According to r²SCAN+rVV10, Bi4Au3MgBa2 (space group P-4m2) has a Bader volume averaged over Ba sites of 28.9 Å3, a Bader volume averaged over Mg sites of 8.2 Å3, a Bader volume averaged over Au sites of 29.1 Å3 and a Bader volume averaged over Bi sites of 34.1 Å3.
At the r2SCAN meta-GGA level, Pt5NiV2 (space group Pbam) shows a Bader volume averaged over V sites of 9.2 Å3, a Bader volume averaged over Ni sites of 10.8 Å3 and a Bader volume averaged over Pt sites of 17.0 Å3.
At the r2SCAN meta-GGA level, Ag2VO2(AsO4) (space group P-1) shows a Bader volume averaged over Ag sites of 18.6 Å3, a Bader volume averaged over V sites of 6.6 Å3, a Bader volume averaged over As sites of 7.5 Å3 and a Bader volume averaged over O sites of 13.2 Å3.
According to r2SCAN meta-GGA, TlH2Cl3 (space group C2/c) has a Bader volume averaged over Tl sites of 32.4 Å3, a Bader volume averaged over H sites of 3.1 Å3 and a Bader volume averaged over Cl sites of 32.7 Å3.
At the r2SCAN meta-GGA level, Ni2Pd8Zn (space group C2/m) shows a Bader volume averaged over Ni sites of 11.0 Å3, a Bader volume averaged over Pd sites of 15.3 Å3 and a Bader volume averaged over Zn sites of 11.2 Å3.
According to r2SCAN meta-GGA, Mo2V2Ta (space group R-3m) has a Bader volume averaged over Ta sites of 16.2 Å3, a Bader volume averaged over V sites of 11.6 Å3 and a Bader volume averaged over Mo sites of 18.1 Å3.
At the r2SCAN meta-GGA level, Na6Be8O11 (space group P-1) shows a Bader volume averaged over Na sites of 8.7 Å3, a Bader volume averaged over Be sites of 1.5 Å3 and a Bader volume averaged over O sites of 17.5 Å3.
According to r2SCAN meta-GGA, AuCu2Ni (space group P4/mmm) has a Bader volume averaged over Ni sites of 11.5 Å3, a Bader volume averaged over Cu sites of 10.9 Å3 and a Bader volume averaged over Au sites of 17.4 Å3.
At the r²SCAN+U level, Al2MnCuBa2F14 (space group C2/c) shows a Bader volume averaged over Ba sites of 22.9 Å3, a Bader volume averaged over Cu sites of 8.9 Å3, a Bader volume averaged over Mn sites of 10.0 Å3, a Bader volume averaged over Al sites of 3.0 Å3 and a Bader volume averaged over F sites of 13.0 Å3.
At the r2SCAN meta-GGA level, Ga2Zn15Mg2 (space group R-3m) shows a Bader volume averaged over Mg sites of 7.2 Å3, a Bader volume averaged over Zn sites of 16.2 Å3 and a Bader volume averaged over Ga sites of 18.4 Å3.
According to r2SCAN meta-GGA, Ga3V2Nb4N3 (space group C2/c) has a Bader volume averaged over Nb sites of 13.8 Å3, a Bader volume averaged over V sites of 10.0 Å3, a Bader volume averaged over Ga sites of 18.3 Å3 and a Bader volume averaged over N sites of 10.0 Å3.
According to r²SCAN+rVV10, SnCa3I8 (space group R-3m) has a Bader volume averaged over Ca sites of 14.5 Å3, a Bader volume averaged over Sn sites of 25.1 Å3 and a Bader volume averaged over I sites of 51.6 Å3.
According to r2SCAN meta-GGA, Ir3MgP2 (space group C2/m) has a Bader volume averaged over Mg sites of 5.9 Å3, a Bader volume averaged over Ir sites of 18.9 Å3 and a Bader volume averaged over P sites of 14.0 Å3.
At the r²SCAN+U level, NiBiB3O7 (space group Aem2) shows a Bader volume averaged over Bi sites of 17.9 Å3, a Bader volume averaged over Ni sites of 8.8 Å3, a Bader volume averaged over B sites of 1.2 Å3 and a Bader volume averaged over O sites of 11.5 Å3.
At the r²SCAN+U level, VZnMg6O8 (space group P4/mmm) shows a Bader volume averaged over Mg sites of 4.5 Å3, a Bader volume averaged over Zn sites of 8.3 Å3, a Bader volume averaged over V sites of 9.3 Å3 and a Bader volume averaged over O sites of 13.4 Å3.
At the r2SCAN meta-GGA level, OsCsO4 (space group I4_1/a) shows a Bader volume averaged over Cs sites of 36.1 Å3, a Bader volume averaged over Os sites of 13.9 Å3 and a Bader volume averaged over O sites of 19.5 Å3.
According to r2SCAN meta-GGA, Ga9Ir2La3 (space group Immm) has a Bader volume averaged over La sites of 21.4 Å3, a Bader volume averaged over Ir sites of 23.4 Å3 and a Bader volume averaged over Ga sites of 17.8 Å3.
According to r2SCAN meta-GGA, strontium nitride fluoride (Sr2NF) (space group R3m) has a Bader volume averaged over Sr sites of 19.0 Å3, a Bader volume averaged over N sites of 19.9 Å3 and a Bader volume averaged over F sites of 18.3 Å3.
At the r²SCAN+rVV10 level, C15H15BrN2O3 (space group P-1) shows a Bader volume averaged over C sites of 9.1 Å3, a Bader volume averaged over H sites of 6.1 Å3, a Bader volume averaged over O sites of 17.6 Å3, a Bader volume averaged over N sites of 10.8 Å3 and a Bader volume averaged over Br sites of 35.4 Å3.
According to r2SCAN meta-GGA, AlCuPdHf (space group P-6m2) has a Bader volume averaged over Hf sites of 14.1 Å3, a Bader volume averaged over Pd sites of 23.3 Å3, a Bader volume averaged over Cu sites of 17.4 Å3 and a Bader volume averaged over Al sites of 9.1 Å3.
At the r²SCAN+U level, NiAu2GaO4 (space group P-3m1) shows a Bader volume averaged over Ni sites of 8.0 Å3, a Bader volume averaged over Au sites of 18.4 Å3, a Bader volume averaged over Ga sites of 7.0 Å3 and a Bader volume averaged over O sites of 10.6 Å3.
At the r²SCAN+rVV10 level, HfAg4Te4 (space group I-42m) shows a Bader volume averaged over Ag sites of 24.4 Å3, a Bader volume averaged over Hf sites of 16.3 Å3 and a Bader volume averaged over Te sites of 38.2 Å3.
At the r2SCAN meta-GGA level, Pd4Sc4Y5 (space group I4/m) shows a Bader volume averaged over Y sites of 19.8 Å3, a Bader volume averaged over Sc sites of 18.0 Å3 and a Bader volume averaged over Pd sites of 35.8 Å3.
According to r²SCAN+rVV10, Pa(HPO3)2 (space group P-3m1) has a Bader volume averaged over Pa sites of 18.2 Å3, a Bader volume averaged over H sites of 10.0 Å3, a Bader volume averaged over P sites of 3.6 Å3 and a Bader volume averaged over O sites of 17.5 Å3.
According to r2SCAN meta-GGA, rutile ruthenium(IV) oxide has a Bader volume averaged over Ru sites of 10.7 Å3 and a Bader volume averaged over O sites of 10.4 Å3.
At the r²SCAN+U level, infinite-layer NiNdO2 shows a Bader volume averaged over Nd sites of 16.0 Å3, a Bader volume averaged over Ni sites of 12.2 Å3 and a Bader volume averaged over O sites of 11.3 Å3.
At the r2SCAN meta-GGA level, NbV5Mo2 (space group I4/mmm) shows a Bader volume averaged over Nb sites of 16.7 Å3, a Bader volume averaged over V sites of 12.2 Å3 and a Bader volume averaged over Mo sites of 19.1 Å3.
According to r²SCAN+rVV10, C17H11NdO11 (space group P-1) has a Bader volume averaged over Nd sites of 15.9 Å3, a Bader volume averaged over H sites of 4.7 Å3, a Bader volume averaged over C sites of 8.6 Å3 and a Bader volume averaged over O sites of 15.8 Å3.
According to r2SCAN meta-GGA, La4Cu3Ag (space group Pmm2) has a Bader volume averaged over La sites of 26.7 Å3, a Bader volume averaged over Cu sites of 24.1 Å3 and a Bader volume averaged over Ag sites of 28.5 Å3.
At the r2SCAN meta-GGA level, Ga2Ni4Sc3 (space group C2/m) shows a Bader volume averaged over Sc sites of 11.4 Å3, a Bader volume averaged over Ni sites of 17.4 Å3 and a Bader volume averaged over Ga sites of 17.4 Å3.
At the r2SCAN meta-GGA level, Be3ZnCsF9 (space group P-6c2) shows a Bader volume averaged over Cs sites of 35.5 Å3, a Bader volume averaged over Zn sites of 8.5 Å3, a Bader volume averaged over Be sites of 1.3 Å3 and a Bader volume averaged over F sites of 15.5 Å3.
At the r2SCAN meta-GGA level, Ir2MnLa2 (space group Immm) shows a Bader volume averaged over La sites of 21.6 Å3, a Bader volume averaged over Mn sites of 16.1 Å3 and a Bader volume averaged over Ir sites of 25.9 Å3.